Calculated properties

At the PBEsol level, Ca2MgTe3 [#63] (remark: doubtful: the cell and its end members may not have kept one structure) shows a mixing enthalpy with respect to P63mc MgTe and P63mc CaTe of 27.42 meV atom⁻¹.